Relaxed structures from a DFT study of In at the Σ5 (210)[001] symmetric tilt grain boundary in fcc Rh

They can include metastable forms and reference structures, such as a clean host or a free molecule. Learned potentials proposed many of the starting structures, and made any amorphous part.

A periodic cell (InRh149), relaxed in r2SCAN with the first 25 atoms held:
150
Lattice="9.5015 -4.2492 0 0 8.4984 0 0 0 26.248" pbc="T T T"
Rh 6.651 -1.635 1.146
Rh 0.95 2.614 1.146
Rh 4.751 2.614 1.146
Rh 8.551 2.614 1.146
Rh 2.85 6.863 1.146
Rh 8.551 -3.368 1.787
Rh 2.85 0.881 1.787
Rh 6.651 0.881 1.787
Rh 0.95 5.13 1.787
Rh 4.751 5.13 1.787
Rh 8.551 -3.421 24.378
Rh 2.85 0.828 24.378
Rh 6.651 0.828 24.378
Rh 0.95 5.077 24.378
Rh 4.751 5.077 24.378
Rh 6.651 -1.704 25.025
Rh 0.95 2.545 25.025
Rh 4.751 2.545 25.025
Rh 8.551 2.545 25.025
Rh 2.85 6.794 25.025
Rh 0.95 0.021 26.214
Rh 4.751 0.021 26.214
Rh 8.551 0.021 26.214
Rh 2.85 4.27 26.214
Rh 6.651 4.27 26.214
Rh 4.751 -0.813 2.691
Rh 8.552 -0.812 2.689
Rh 2.851 3.435 2.695
Rh 6.651 3.437 2.689
Rh 0.95 7.686 2.691
Rh 6.65 -2.532 3.574
Rh 0.947 1.716 3.573
Rh 4.754 1.716 3.573
Rh 8.552 1.718 3.574
Rh 2.85 5.968 3.576
Rh 2.85 0.038 4.376
Rh 6.651 0.036 4.37
Rh 0.948 4.286 4.374
Rh 4.753 4.287 4.373
Rh 8.55 4.285 4.371
Rh 4.749 -1.666 5.246
Rh 8.549 -1.664 5.246
Rh 2.85 2.59 5.227
Rh 6.653 2.586 5.246
Rh 0.951 6.833 5.246
Rh 0.951 0.894 6.118
Rh 4.751 0.894 6.118
Rh 8.552 0.893 6.117
Rh 2.85 5.14 6.126
Rh 6.651 5.142 6.117
Rh 2.851 -0.789 6.914
Rh 6.658 -0.799 6.9
Rh 0.95 3.454 6.905
Rh 4.751 3.453 6.905
Rh 8.545 3.451 6.901
Rh 8.551 -2.491 7.789
Rh 2.851 1.773 7.774
Rh 6.653 1.759 7.79
Rh 0.952 6.002 7.796
Rh 4.751 6.002 7.795
Rh 0.926 0.043 8.633
Rh 4.776 0.043 8.633
Rh 8.542 0.072 8.653
Rh 2.851 4.281 8.673
Rh 6.661 4.321 8.653
Rh 2.851 6.833 9.446
Rh 6.653 -1.625 9.459
Rh 0.93 2.647 9.455
Rh 4.772 2.646 9.455
Rh 8.551 2.624 9.459
Rh 8.569 -3.347 10.334
Rh 6.634 0.901 10.334
In 2.852 0.874 10.436
Rh 0.948 5.157 10.359
Rh 4.754 5.157 10.359
Rh 8.533 -0.793 11.239
Rh 6.671 3.456 11.24
Rh 4.814 -0.815 11.308
Rh 2.851 3.506 11.303
Rh 0.888 7.683 11.306
Rh 6.681 -2.535 11.909
Rh 8.524 1.714 11.909
Rh 2.852 6.039 11.918
Rh 0.859 1.783 11.951
Rh 4.845 1.785 11.952
Rh 6.676 -0.007 13.109
Rh 8.53 4.241 13.108
Rh 0.939 4.261 13.107
Rh 4.764 4.262 13.107
Rh 2.851 -0.049 13.19
Rh 6.654 -2.619 14.285
Rh 0.96 1.604 14.301
Rh 4.74 1.603 14.301
Rh 8.549 1.631 14.285
Rh 2.85 5.856 14.287
Rh 4.763 -0.901 14.928
Rh 8.561 -0.893 14.922
Rh 2.852 3.351 14.91
Rh 6.644 3.356 14.922
Rh 0.94 7.598 14.928
Rh 8.547 -3.444 15.832
Rh 2.85 0.795 15.832
Rh 6.656 0.805 15.832
Rh 0.948 5.053 15.826
Rh 4.754 5.053 15.826
Rh 6.655 -1.724 16.716
Rh 0.953 2.528 16.714
Rh 4.749 2.528 16.714
Rh 8.548 2.525 16.716
Rh 2.85 6.774 16.714
Rh 0.949 -0.039 17.516
Rh 4.753 -0.039 17.515
Rh 8.554 -0.04 17.513
Rh 2.851 4.212 17.509
Rh 6.651 4.21 17.513
Rh 8.553 -2.583 18.383
Rh 2.851 1.668 18.386
Rh 6.65 1.667 18.383
Rh 0.95 5.917 18.381
Rh 4.751 5.917 18.38
Rh 2.851 -0.885 19.258
Rh 6.652 -0.885 19.261
Rh 0.952 3.364 19.258
Rh 4.75 3.364 19.258
Rh 8.551 3.364 19.261
Rh 0.951 0.804 20.045
Rh 4.751 0.804 20.045
Rh 8.553 0.805 20.044
Rh 2.851 5.054 20.043
Rh 6.651 5.054 20.044
Rh 4.751 -1.744 20.926
Rh 8.552 -1.744 20.927
Rh 2.851 2.506 20.929
Rh 6.651 2.505 20.927
Rh 0.951 6.754 20.926
Rh 2.851 -0.04 21.795
Rh 6.651 -0.04 21.795
Rh 0.95 4.209 21.794
Rh 4.751 4.21 21.794
Rh 8.551 4.209 21.795
Rh 6.652 -2.604 22.589
Rh 0.95 1.645 22.589
Rh 4.752 1.645 22.589
Rh 8.552 1.645 22.588
Rh 2.851 5.894 22.587
Rh 4.751 -0.876 23.477
Rh 8.552 -0.875 23.477
Rh 2.851 3.374 23.477
Rh 6.651 3.374 23.477
Rh 0.951 7.623 23.477

A periodic cell (InRh149), relaxed in r2SCAN with the first 25 atoms held:
150
Lattice="9.5015 -4.2492 0 0 8.4984 0 0 0 26.248" pbc="T T T"
Rh 6.651 -1.635 1.146
Rh 0.95 2.614 1.146
Rh 4.751 2.614 1.146
Rh 8.551 2.614 1.146
Rh 2.85 6.863 1.146
Rh 8.551 -3.368 1.787
Rh 2.85 0.881 1.787
Rh 6.651 0.881 1.787
Rh 0.95 5.13 1.787
Rh 4.751 5.13 1.787
Rh 8.551 -3.421 24.378
Rh 2.85 0.828 24.378
Rh 6.651 0.828 24.378
Rh 0.95 5.077 24.378
Rh 4.751 5.077 24.378
Rh 6.651 -1.704 25.025
Rh 0.95 2.545 25.025
Rh 4.751 2.545 25.025
Rh 8.551 2.545 25.025
Rh 2.85 6.794 25.025
Rh 0.95 0.021 26.214
Rh 4.751 0.021 26.214
Rh 8.551 0.021 26.214
Rh 2.85 4.27 26.214
Rh 6.651 4.27 26.214
Rh 4.751 -0.823 2.69
Rh 8.552 -0.822 2.69
Rh 2.851 3.427 2.69
Rh 6.651 3.427 2.69
Rh 0.95 7.676 2.69
Rh 6.651 -2.547 3.574
Rh 0.95 1.701 3.573
Rh 4.751 1.701 3.573
Rh 8.551 1.702 3.574
Rh 2.85 5.95 3.575
Rh 2.85 0.015 4.373
Rh 6.651 0.015 4.372
Rh 0.95 4.265 4.373
Rh 4.751 4.265 4.373
Rh 8.551 4.265 4.372
Rh 4.751 -1.692 5.241
Rh 8.551 -1.692 5.24
Rh 2.85 2.558 5.238
Rh 6.65 2.557 5.24
Rh 0.95 6.806 5.241
Rh 0.95 0.858 6.117
Rh 4.751 0.858 6.117
Rh 8.553 0.858 6.118
Rh 2.851 5.107 6.119
Rh 6.65 5.108 6.118
Rh 2.85 -0.833 6.907
Rh 6.652 -0.834 6.904
Rh 0.951 3.415 6.906
Rh 4.749 3.416 6.906
Rh 8.55 3.415 6.903
Rh 8.553 -2.534 7.783
Rh 2.851 1.716 7.78
Rh 6.651 1.715 7.783
Rh 0.951 5.965 7.785
Rh 4.752 5.965 7.785
Rh 0.948 0.008 8.649
Rh 4.754 0.008 8.649
Rh 8.553 0.007 8.651
Rh 2.851 4.26 8.654
Rh 6.651 4.257 8.651
Rh 6.656 -1.678 9.448
Rh 0.952 2.574 9.448
Rh 4.75 2.574 9.448
Rh 8.547 2.571 9.448
Rh 2.85 6.82 9.449
Rh 8.547 -3.402 10.334
Rh 2.85 0.837 10.331
Rh 6.655 0.848 10.334
Rh 0.946 5.095 10.338
Rh 4.754 5.095 10.338
Rh 4.763 -0.862 11.236
Rh 8.559 -0.855 11.242
Rh 2.851 3.39 11.249
Rh 6.643 3.394 11.241
Rh 0.938 7.637 11.236
Rh 6.653 -2.573 11.885
Rh 4.737 1.65 11.866
Rh 0.964 1.65 11.867
Rh 8.55 1.677 11.885
Rh 2.85 5.899 11.879
Rh 2.852 -0.045 12.98
Rh 6.676 -0.011 13.067
Rh 8.529 4.237 13.067
Rh 0.941 4.252 13.066
Rh 4.762 4.252 13.066
Rh 0.863 1.734 14.221
Rh 4.837 1.734 14.22
Rh 6.677 -2.588 14.262
Rh 8.524 1.662 14.261
Rh 2.85 5.991 14.251
Rh 4.813 -0.858 14.857
Rh 8.533 -0.838 14.924
Rh 6.67 3.411 14.925
Rh 2.85 3.462 14.862
Rh 0.889 7.641 14.859
In 2.851 0.825 15.739
Rh 8.569 -3.395 15.83
Rh 6.633 0.853 15.829
Rh 0.948 5.11 15.806
Rh 4.752 5.11 15.807
Rh 6.653 -1.676 16.705
Rh 0.928 2.596 16.71
Rh 4.772 2.597 16.71
Rh 8.55 2.573 16.705
Rh 2.85 6.783 16.72
Rh 0.924 -0.009 17.533
Rh 4.776 -0.01 17.533
Rh 8.541 0.02 17.512
Rh 2.85 4.229 17.494
Rh 6.661 4.269 17.512
Rh 8.55 -2.543 18.377
Rh 2.85 1.72 18.394
Rh 6.652 1.706 18.377
Rh 0.951 5.949 18.371
Rh 4.751 5.949 18.371
Rh 6.657 -0.854 19.265
Rh 2.85 -0.844 19.252
Rh 0.949 3.399 19.261
Rh 4.751 3.399 19.261
Rh 8.545 3.395 19.264
Rh 0.95 0.837 20.045
Rh 4.751 0.837 20.044
Rh 8.551 0.836 20.046
Rh 2.851 5.083 20.037
Rh 6.651 5.085 20.047
Rh 4.749 -1.721 20.922
Rh 8.55 -1.719 20.922
Rh 2.851 2.535 20.94
Rh 6.653 2.531 20.922
Rh 0.952 6.777 20.921
Rh 2.85 -0.02 21.791
Rh 6.651 -0.022 21.797
Rh 0.948 4.229 21.794
Rh 4.752 4.229 21.794
Rh 8.551 4.227 21.797
Rh 6.65 -2.59 22.589
Rh 0.947 1.657 22.59
Rh 4.754 1.658 22.59
Rh 8.553 1.66 22.589
Rh 2.851 5.91 22.587
Rh 4.751 -0.867 23.477
Rh 8.552 -0.867 23.478
Rh 2.851 3.381 23.472
Rh 6.651 3.383 23.478
Rh 0.95 7.631 23.476

A slab (InRh149, net moment 7.2 μB), relaxed in r2SCAN with the first 25 atoms held:
150
Lattice="9.5015 -4.2492 0 0 8.4984 0 0 0 37.74" pbc="T T F"
Rh 8.548 -3.457 17.471
Rh 2.847 0.792 17.471
Rh 6.647 0.792 17.471
Rh 0.946 5.041 17.471
Rh 4.747 5.041 17.471
Rh 6.647 -1.758 18.122
Rh 0.947 2.491 18.122
Rh 4.747 2.491 18.122
Rh 8.548 2.491 18.122
Rh 2.847 6.74 18.122
Rh 0.947 0.028 19.313
Rh 4.747 0.028 19.313
Rh 8.548 0.028 19.313
Rh 2.847 4.278 19.313
Rh 6.647 4.278 19.313
Rh 6.647 -1.56 20.485
Rh 0.947 2.688 20.485
Rh 4.747 2.688 20.485
Rh 8.548 2.688 20.485
Rh 2.847 6.938 20.485
Rh 8.548 -3.306 21.118
Rh 2.847 0.943 21.118
Rh 6.647 0.943 21.118
Rh 0.946 5.192 21.118
Rh 4.747 5.192 21.118
In 0.945 4.169 6.205
Rh 2.867 -0.071 6.491
Rh 6.636 -0.094 6.499
Rh 4.755 4.155 6.499
Rh 8.524 4.179 6.49
Rh 8.512 1.626 7.245
Rh 2.879 5.876 7.244
Rh 6.638 -2.638 7.255
Rh 0.945 1.579 7.272
Rh 4.752 1.612 7.255
Rh 8.548 -0.952 8.015
Rh 4.753 -0.945 8.033
Rh 2.843 3.298 8.016
Rh 6.638 3.304 8.033
Rh 0.944 7.53 8.003
Rh 8.545 -3.461 8.922
Rh 2.846 0.788 8.923
Rh 6.644 0.775 8.921
Rh 0.945 5.043 8.913
Rh 4.747 5.025 8.921
Rh 6.642 -1.758 9.79
Rh 0.945 2.503 9.765
Rh 4.75 2.491 9.79
Rh 8.553 2.486 9.77
Rh 2.838 6.736 9.77
Rh 0.945 -0.072 10.59
Rh 4.743 -0.068 10.605
Rh 8.553 -0.07 10.587
Rh 2.84 4.179 10.588
Rh 6.649 4.181 10.604
Rh 6.647 1.627 11.449
Rh 4.745 5.876 11.448
Rh 8.549 -2.621 11.46
Rh 2.843 1.628 11.46
Rh 0.945 5.882 11.481
Rh 2.851 -0.928 12.318
Rh 6.647 -0.93 12.321
Rh 0.946 3.323 12.319
Rh 4.747 3.319 12.321
Rh 8.543 3.322 12.318
Rh 0.946 0.764 13.124
Rh 4.748 0.763 13.131
Rh 8.543 0.76 13.127
Rh 2.851 5.01 13.127
Rh 6.644 5.012 13.13
Rh 4.745 -1.781 14.018
Rh 8.546 -1.779 14.018
Rh 2.847 2.47 14.018
Rh 6.648 2.467 14.018
Rh 0.946 6.713 14.004
Rh 2.846 -0.081 14.872
Rh 6.647 -0.082 14.873
Rh 0.947 4.166 14.877
Rh 4.748 4.168 14.873
Rh 8.549 4.168 14.872
Rh 6.646 -2.647 15.672
Rh 0.946 1.601 15.672
Rh 4.747 1.602 15.672
Rh 8.547 1.602 15.672
Rh 2.847 5.852 15.672
Rh 4.747 -0.913 16.569
Rh 8.548 -0.912 16.568
Rh 2.848 3.338 16.568
Rh 6.648 3.336 16.569
Rh 0.947 7.583 16.56
Rh 4.747 -0.757 22.038
Rh 8.548 -0.757 22.038
Rh 2.847 3.492 22.038
Rh 6.648 3.492 22.038
Rh 0.947 7.742 22.037
Rh 6.648 -2.474 22.91
Rh 0.947 1.776 22.91
Rh 4.747 1.776 22.91
Rh 8.548 1.775 22.91
Rh 2.847 6.025 22.91
Rh 2.847 0.09 23.712
Rh 6.647 0.09 23.712
Rh 0.947 4.339 23.712
Rh 4.748 4.339 23.712
Rh 8.548 4.339 23.712
Rh 4.747 -1.618 24.595
Rh 8.547 -1.618 24.595
Rh 2.846 2.631 24.595
Rh 6.647 2.631 24.595
Rh 0.946 6.881 24.595
Rh 0.947 0.937 25.454
Rh 4.747 0.937 25.454
Rh 8.548 0.937 25.454
Rh 2.847 5.186 25.454
Rh 6.648 5.186 25.454
Rh 2.846 -0.752 26.271
Rh 6.647 -0.752 26.271
Rh 0.946 3.498 26.271
Rh 4.746 3.497 26.271
Rh 8.547 3.497 26.271
Rh 8.547 -2.447 27.142
Rh 2.846 1.802 27.142
Rh 6.647 1.802 27.142
Rh 0.946 6.051 27.142
Rh 4.747 6.052 27.142
Rh 0.945 0.113 27.977
Rh 4.746 0.113 27.977
Rh 8.547 0.113 27.977
Rh 2.846 4.362 27.977
Rh 6.646 4.362 27.977
Rh 6.646 -1.593 28.814
Rh 0.946 2.657 28.814
Rh 4.746 2.657 28.814
Rh 8.547 2.657 28.814
Rh 2.846 6.906 28.814
Rh 8.546 -3.331 29.726
Rh 2.845 0.918 29.726
Rh 6.646 0.918 29.726
Rh 0.945 5.168 29.726
Rh 4.745 5.168 29.726
Rh 4.746 -0.763 30.489
Rh 8.547 -0.763 30.489
Rh 2.846 3.486 30.489
Rh 6.646 3.486 30.489
Rh 0.946 7.735 30.489
Rh 6.647 -2.457 31.247
Rh 0.946 1.792 31.247
Rh 4.747 1.792 31.247
Rh 8.547 1.792 31.247
Rh 2.846 6.041 31.247

A slab (InRh150, net moment 5.8 μB), relaxed in r2SCAN with the first 25 atoms held:
151
Lattice="9.5015 -4.2492 0 0 8.4984 0 0 0 37.74" pbc="T T F"
Rh 8.548 -3.457 17.471
Rh 2.847 0.792 17.471
Rh 6.647 0.792 17.471
Rh 0.946 5.041 17.471
Rh 4.747 5.041 17.471
Rh 6.647 -1.758 18.122
Rh 0.947 2.491 18.122
Rh 4.747 2.491 18.122
Rh 8.548 2.491 18.122
Rh 2.847 6.74 18.122
Rh 0.947 0.028 19.313
Rh 4.747 0.028 19.313
Rh 8.548 0.028 19.313
Rh 2.847 4.278 19.313
Rh 6.647 4.278 19.313
Rh 6.647 -1.56 20.485
Rh 0.947 2.688 20.485
Rh 4.747 2.688 20.485
Rh 8.548 2.688 20.485
Rh 2.847 6.938 20.485
Rh 8.548 -3.306 21.118
Rh 2.847 0.943 21.118
Rh 6.647 0.943 21.118
Rh 0.946 5.192 21.118
Rh 4.747 5.192 21.118
Rh 2.845 -0.076 6.494
Rh 6.646 -0.076 6.494
Rh 0.945 4.174 6.494
Rh 4.746 4.174 6.494
Rh 8.546 4.174 6.494
Rh 6.646 -2.635 7.256
Rh 0.945 1.614 7.256
Rh 4.746 1.614 7.256
Rh 8.546 1.614 7.256
Rh 2.845 5.863 7.256
Rh 4.745 -0.954 8.012
Rh 8.545 -0.954 8.012
Rh 2.845 3.295 8.012
Rh 6.645 3.295 8.012
Rh 0.944 7.544 8.012
Rh 8.546 -3.464 8.923
Rh 2.845 0.785 8.923
Rh 6.646 0.785 8.923
Rh 0.945 5.035 8.923
Rh 4.745 5.035 8.923
Rh 6.646 -1.754 9.776
Rh 0.945 2.495 9.776
Rh 4.745 2.495 9.775
Rh 8.546 2.495 9.776
Rh 2.845 6.744 9.776
Rh 0.945 -0.071 10.595
Rh 4.746 -0.071 10.595
Rh 8.547 -0.071 10.595
Rh 2.846 4.179 10.595
Rh 6.646 4.179 10.595
Rh 8.546 -2.624 11.459
Rh 2.846 1.626 11.459
Rh 6.646 1.626 11.459
Rh 0.945 5.875 11.459
Rh 4.746 5.875 11.459
Rh 2.846 -0.931 12.316
Rh 6.647 -0.931 12.316
Rh 0.946 3.318 12.316
Rh 4.747 3.318 12.316
Rh 8.547 3.318 12.316
Rh 0.946 0.76 13.127
Rh 4.746 0.76 13.127
Rh 8.547 0.76 13.127
Rh 2.846 5.01 13.127
Rh 6.646 5.01 13.127
Rh 4.747 -1.781 14.018
Rh 8.547 -1.781 14.017
Rh 2.846 2.468 14.018
Rh 6.647 2.468 14.017
Rh 0.946 6.718 14.018
Rh 2.847 -0.083 14.872
Rh 6.648 -0.082 14.872
Rh 0.947 4.167 14.872
Rh 4.748 4.167 14.872
Rh 8.548 4.167 14.872
Rh 6.647 -2.648 15.671
Rh 0.946 1.601 15.671
Rh 4.747 1.601 15.671
Rh 8.547 1.601 15.671
Rh 2.846 5.85 15.67
Rh 4.747 -0.912 16.567
Rh 8.548 -0.913 16.567
Rh 2.847 3.337 16.567
Rh 6.648 3.337 16.567
Rh 0.947 7.586 16.567
Rh 4.748 -0.757 22.038
Rh 8.548 -0.757 22.036
Rh 2.847 3.494 22.035
Rh 6.647 3.493 22.036
Rh 0.947 7.741 22.038
Rh 6.648 -2.474 22.91
Rh 0.947 1.774 22.91
Rh 4.747 1.774 22.909
Rh 8.547 1.775 22.91
Rh 2.847 6.026 22.907
Rh 2.847 0.088 23.714
Rh 6.649 0.089 23.711
Rh 0.949 4.339 23.715
Rh 4.745 4.339 23.715
Rh 8.547 4.338 23.711
Rh 4.748 -1.618 24.596
Rh 8.548 -1.618 24.593
Rh 2.846 2.632 24.591
Rh 6.647 2.631 24.593
Rh 0.945 6.881 24.596
Rh 0.947 0.935 25.448
Rh 4.748 0.936 25.448
Rh 8.545 0.937 25.455
Rh 2.847 5.188 25.454
Rh 6.65 5.187 25.455
Rh 2.846 -0.754 26.276
Rh 6.649 -0.755 26.273
Rh 0.946 3.503 26.264
Rh 4.746 3.503 26.264
Rh 8.544 3.494 26.272
Rh 8.555 -2.448 27.141
Rh 2.846 1.809 27.123
Rh 6.639 1.801 27.141
Rh 0.946 6.054 27.145
Rh 4.746 6.054 27.145
Rh 0.948 0.111 27.979
Rh 4.744 0.111 27.979
Rh 8.547 0.113 27.976
Rh 2.845 4.361 27.987
Rh 6.645 4.363 27.976
Rh 6.652 -1.597 28.81
Rh 0.945 2.659 28.812
Rh 4.747 2.659 28.812
Rh 8.541 2.653 28.81
Rh 2.846 6.9 28.826
Rh 8.557 -3.325 29.723
Rh 6.635 0.925 29.723
Rh 2.845 0.952 29.676
Rh 0.94 5.172 29.736
Rh 4.75 5.173 29.735
Rh 4.772 -0.774 30.506
Rh 8.542 -0.761 30.488
Rh 2.846 3.492 30.482
Rh 6.651 3.489 30.488
Rh 0.919 7.724 30.506
Rh 6.668 -2.471 31.25
Rh 8.524 1.778 31.25
Rh 0.942 1.799 31.281
Rh 4.749 1.799 31.281
Rh 2.845 6.011 31.279
In 2.846 0.065 32.326

A slab (InRh149, net moment 5.6 μB), relaxed in r2SCAN with the first 25 atoms held:
150
Lattice="9.5015 -4.2492 0 0 8.4984 0 0 0 37.74" pbc="T T F"
Rh 8.548 -3.457 17.471
Rh 2.847 0.792 17.471
Rh 6.647 0.792 17.471
Rh 0.946 5.041 17.471
Rh 4.747 5.041 17.471
Rh 6.647 -1.758 18.122
Rh 0.947 2.491 18.122
Rh 4.747 2.491 18.122
Rh 8.548 2.491 18.122
Rh 2.847 6.74 18.122
Rh 0.947 0.028 19.313
Rh 4.747 0.028 19.313
Rh 8.548 0.028 19.313
Rh 2.847 4.278 19.313
Rh 6.647 4.278 19.313
Rh 6.647 -1.56 20.485
Rh 0.947 2.688 20.485
Rh 4.747 2.688 20.485
Rh 8.548 2.688 20.485
Rh 2.847 6.938 20.485
Rh 8.548 -3.306 21.118
Rh 2.847 0.943 21.118
Rh 6.647 0.943 21.118
Rh 0.946 5.192 21.118
Rh 4.747 5.192 21.118
Rh 2.856 -0.074 6.506
Rh 6.65 -0.088 6.518
Rh 4.742 4.161 6.519
Rh 8.537 4.176 6.506
Rh 6.656 -2.63 7.258
Rh 0.946 1.579 7.302
Rh 4.735 1.62 7.258
Rh 8.513 1.62 7.285
Rh 2.879 5.87 7.284
Rh 4.748 -0.955 8.027
Rh 8.584 -0.934 8.012
Rh 2.806 3.315 8.012
Rh 6.642 3.295 8.027
Rh 0.944 7.523 8.015
Rh 8.548 -3.461 8.93
Rh 2.844 0.788 8.93
Rh 6.634 0.774 8.929
Rh 0.945 5.027 8.873
Rh 4.757 5.023 8.929
Rh 6.649 -1.754 9.783
Rh 0.945 2.507 9.768
Rh 4.742 2.495 9.782
Rh 8.552 2.487 9.776
Rh 2.839 6.737 9.776
Rh 0.945 -0.07 10.603
Rh 4.744 -0.067 10.604
Rh 8.553 -0.069 10.584
Rh 2.839 4.181 10.585
Rh 6.648 4.182 10.604
Rh 8.549 -2.621 11.462
Rh 2.843 1.628 11.462
Rh 6.639 1.63 11.451
Rh 0.945 5.876 11.464
Rh 4.753 5.879 11.451
Rh 2.85 -0.933 12.313
Rh 6.649 -0.928 12.322
Rh 0.946 3.323 12.318
Rh 4.745 3.321 12.322
Rh 8.543 3.317 12.313
Rh 0.946 0.763 13.129
Rh 4.745 0.762 13.132
Rh 8.542 0.76 13.122
Rh 2.851 5.009 13.122
Rh 6.648 5.011 13.131
Rh 4.747 -1.782 14.017
Rh 8.547 -1.779 14.019
Rh 2.846 2.47 14.019
Rh 6.647 2.467 14.017
Rh 0.946 6.711 14
Rh 2.847 -0.082 14.873
Rh 6.648 -0.081 14.873
Rh 0.947 4.166 14.877
Rh 4.747 4.168 14.873
Rh 8.548 4.167 14.873
Rh 6.647 -2.647 15.672
Rh 0.946 1.6 15.67
Rh 4.746 1.602 15.672
Rh 8.547 1.603 15.67
Rh 2.846 5.852 15.669
Rh 4.747 -0.913 16.567
Rh 8.548 -0.911 16.568
Rh 2.846 3.338 16.567
Rh 6.648 3.336 16.567
Rh 0.947 7.582 16.558
Rh 4.747 -0.756 22.036
Rh 8.548 -0.758 22.038
Rh 2.847 3.492 22.038
Rh 6.648 3.493 22.036
Rh 0.947 7.744 22.034
Rh 6.647 -2.474 22.91
Rh 0.947 1.778 22.908
Rh 4.747 1.775 22.911
Rh 8.548 1.774 22.91
Rh 2.847 6.024 22.91
Rh 2.845 0.09 23.715
Rh 6.646 0.089 23.712
Rh 0.947 4.338 23.714
Rh 4.749 4.338 23.712
Rh 8.551 4.339 23.714
Rh 4.746 -1.617 24.594
Rh 8.546 -1.617 24.596
Rh 2.847 2.631 24.596
Rh 6.647 2.632 24.594
Rh 0.946 6.882 24.591
Rh 8.548 0.936 25.448
Rh 2.847 5.185 25.448
Rh 0.947 0.939 25.454
Rh 4.75 0.938 25.455
Rh 6.644 5.187 25.455
Rh 6.644 -0.755 26.272
Rh 2.845 -0.746 26.264
Rh 0.946 3.495 26.276
Rh 4.748 3.495 26.273
Rh 8.548 3.503 26.264
Rh 8.547 -2.444 27.145
Rh 2.846 1.805 27.145
Rh 6.655 1.802 27.141
Rh 0.946 6.058 27.123
Rh 4.738 6.051 27.141
Rh 0.945 0.112 27.987
Rh 4.745 0.113 27.976
Rh 8.549 0.111 27.979
Rh 2.843 4.36 27.979
Rh 6.646 4.363 27.976
Rh 6.641 -1.597 28.81
Rh 0.945 2.65 28.826
Rh 4.751 2.652 28.81
Rh 8.546 2.66 28.811
Rh 2.847 6.909 28.811
Rh 8.54 -3.326 29.736
Rh 2.85 0.924 29.736
Rh 6.657 0.924 29.723
Rh 0.945 5.201 29.676
Rh 4.734 5.174 29.724
Rh 4.751 -0.761 30.488
Rh 8.52 -0.774 30.505
Rh 2.872 3.475 30.506
Rh 6.641 3.488 30.488
Rh 0.946 7.742 30.482
Rh 6.624 -2.471 31.25
Rh 4.768 1.778 31.249
Rh 0.945 1.763 31.278
Rh 8.545 1.8 31.28
Rh 2.847 6.049 31.28
In 0.945 4.315 32.326
